Si(111), with one H on each top Si atom, etch step (*Si)GeH3 + HF(g) → *SiH + GeH3F(g) (HF breaking the last Ge-Si back bond), 1.15 nm² cell by r2SCAN+rVV10 → product-state length of the new Si-H bond 1.50 Å